1. Zr3V2C5 (R-3m), Hf substituting for Zr (site 2 of 2), 1 in 12: MACE-MPA-0 (machine-learned potential) substitution energy E_sub -0.39 eV
2. Zr₃MoW (No. 63): PET-MAD-S 1.6 (machine-learned potential) G_VRH 14.86 GPa, Young's modulus (Voigt–Reuss–Hill average) 42.31 GPa, maximum zone-centre vibrational frequency of the computational cell 193.4 cm-1, Zr₃W₂–Zr₃Mo₂ mixing energy (I4/mmm endmembers as reference) 4.567 meV per atom, Poisson's ratio ν_H in the Hill approximation 0.424, longitudinal wave speed c_L in a polycrystal 3.488 km s⁻¹
3. ScMnPb (No. 129): PBEsol+DMFT largest local d moment surviving at long times in the paramagnet 3.665 μ_B, largest instantaneous d-shell magnetic moment 3.783 μ_B
4. orthorhombic Ba₂SiO₄, S substitutional on O (S(O)) (site 2 of 3), 1 out of 16: DFT-PBEsol calculated widest gap in the density of states around E_F 4.521 eV, calculated E_LUMO − E_HOMO 4.521 eV
5. SnS (No. 38), Al substitutional on Sn (Al(Sn)) (4-fold site), 16.7% Al substitution: TM (remark: doubtful: the cells may differ in a second way, such as a distortion that only some of them made, so their differences needn't come from the stated change) electronic density of states near the Fermi level (within about 0.4 eV) 0.216 states/eV per atom
6. LaPdSi (No. 194), (112̄0) facet, thickness t = 4.2 Å: PET-OMat-S (machine-learned potential) surface formation energy 1.18 J m⁻²
7. CoWP₂ (No. 194), Ni substitutional on Co (Ni(Co)), 1 out of 8: PBEsol+DMFT largest local d moment surviving at long times in the paramagnet 0.086 μ_B, largest instantaneous d-shell magnetic moment 1.312 μ_B
8. Ba2CuO4 (I4/mmm), (001) surface, 19.1 Å film: r2SCAN+D3(BJ)-ATM vacuum work function 3.23 eV